Simulation summary

Ag2Se2SnTe (Cmc21, No. 36) was studied in r2SCAN+rVV10, where its elastic modulus c11 equals 60.2 GPa, its elastic modulus c12 equals 38.5 GPa, its elastic modulus c13 equals 36.6 GPa, its elastic modulus c22 equals 62.4 GPa, its elastic modulus c23 equals 38.9 GPa and its elastic modulus c33 equals 77.3 GPa. yttrium cobalt iridium silicide (YCoIrSi2) (I-4m2, No. 119) was studied in r²SCAN, where its electric field gradient V_zz at Y equals -3.32 ×10²¹ V/m², its (V_xx − V_yy)/V_zz at the Y site equals 0.00, its electric field gradient V_zz at Co equals -4.25 ×10²¹ V/m², its (V_xx − V_yy)/V_zz at the Co site equals 0.00, its Co quadrupolar coupling constant C_Q (absolute value) equals 43.1 MHz and its highest nuclear quadrupole resonance frequency of cobalt equals 9.25 MHz. Hf2BiAs (P63/mmc) was studied in r²SCAN, where its free-carrier plasma energy without interband screening equals 2.42 eV, its lowest principal unscreened plasma frequency equals 2.18 eV, its position of the lowest plasmon resonance equals 17.89 eV, its solar absorptance α_s (opaque) equals 48 %, its daylight transmittance of a 10 nm film equals 29 % and its hyperbolic spectral bandwidth Δ(ħω) equals 0.00 eV. the Ni-Ga compound Ni3Ga (Pm-3m, No. 221) was studied in r²SCAN, where its shear modulus equals 91.0 GPa, its E-modulus equals 237 GPa, its Poisson ratio (ν) equals 0.31, its ρ_calc equals 9.21 g/cm^3, its bulk modulus of elasticity equals 203 GPa and its universal elastic anisotropy index equals 1.2.